Simulation summary

Task: estimate the LAK on r2SCAN geometries result for a Zn atom (bonded to 4 O at 1.94 to 2.04 Å) in low-density amorphous InGaZnO₄ (4.75 g/cm³) (melt-quench model no. 3, without defects) (remark: such values missed their lab check; a learned potential made the glass; the sign means little, as η is near 1).
Answer: C_Q(⁶⁷Zn) 20.3 MHz